Simulation summary

Crystal & Symmetry & Method & Net magnetic moment [μB/atom] \\
\hline
UCl3·6H2O & P2/c & r2SCAN+rVV10 & 0.14 \\